Crystal, Space group, Case, Method, Remark, Result
TaSe3, "P21/m, no. 11", mobile electrons, r²SCAN with spin–orbit coupling, "The undoped crystal's own electrons and holes change the coefficient by 10 μV/K or more up to 10²⁰ per cm³ at 300 K, up to 10²⁰ at 600 K and up to 10²¹ at 900 K, and the second set's often at heavier doping and lower temperature too. Those values, of which some even have their sign reversed, hang on the overlap, and on giving electrons and holes the same relaxation time. r2SCAN can close a real gap. HSE06 gives these bands no gap", maximum power factor divided by relaxation time at 300 K 1.3 ×10¹⁰ W/(m K² s); maximum power factor divided by relaxation time at 600 K 1.8 ×10¹⁰ W/(m K² s); maximum power factor divided by relaxation time at 900 K 2.4 ×10¹⁰ W/(m K² s)
CaAlAsO, "P63mc, no. 186", -, DFT (r2SCAN), -, elastic stiffness C11 149 GPa; elastic stiffness C12 48.5 GPa; elastic stiffness C13 41.0 GPa; elastic stiffness C33 116 GPa; elastic stiffness C44 43.7 GPa
Rb2PtC2, "P-3m1, no. 164", mobile electrons, r²SCAN with spin–orbit coupling, "The undoped crystal's own electrons and holes change the coefficient by 10 μV/K or more up to 10¹⁹ per cm³ at 900 K, and the second set's often at heavier doping and lower temperature too. Those values hang on the gap, and on giving electrons and holes the same relaxation time. r2SCAN usually makes a gap too narrow. HSE06 gives these bands a gap of 1.49 eV", thermopower at 600 K for a doping level of 1e+18 cm⁻³ -590 μV K⁻¹; thermopower at 600 K for a doping level of 1e+19 cm⁻³ -393 μV K⁻¹; thermopower at 600 K for a doping level of 1e+20 cm⁻³ -206 μV K⁻¹; thermopower at 600 K for a doping level of 1e+21 cm⁻³ -66 μV K⁻¹
Sr3Ga3SbSi2O14, P321, -, DFT (r2SCAN), -, average self-force constant of Sr 108 N/m; average self-force constant of Ga 371 N/m; average self-force constant of Sb 631 N/m; average self-force constant of Si 741 N/m; average self-force constant of O 276 N/m
CaVP2O7, "P-1, no. 2", at T = 300 K, r²SCAN+U, -, cubic-to-harmonic force ratio in percent at classical thermal displacements 13; percentage contribution of four-phonon processes to the scattering of heat-carrying phonons 15; off-diagonal contribution to lattice thermal conductivity in percent 17
Rb2O2, "Immm, no. 71", mobile electrons, r²SCAN with spin–orbit coupling, -, thermopower at 600 K for a doping level of 1e+18 cm⁻³ -599 μV K⁻¹; thermopower at 600 K for a doping level of 1e+19 cm⁻³ -401 μV K⁻¹; thermopower at 600 K for a doping level of 1e+20 cm⁻³ -211 μV K⁻¹; thermopower at 600 K for a doping level of 1e+21 cm⁻³ -63 μV K⁻¹
ordered In0.5Ga0.5AlO3, "C2/c, no. 15", -, DFT (r2SCAN), -, average vibrational frequency of the indium atoms 153 1/cm; average vibrational frequency of the gallium atoms 248 1/cm; average vibrational frequency of the aluminum atoms 458 1/cm; average vibrational frequency of the oxygen atoms 490 1/cm
GeF3, R-3, -, DFT (r2SCAN), -, average LO phonon energy 47 meV